Simulation summary

CdBeS2 [Pna21] | r2SCAN | mean onsite force constant of the cadmium atoms: 102 N/m | mean onsite force constant of the beryllium atoms: 124 N/m | mean onsite force constant of the sulfur atoms: 154 N/m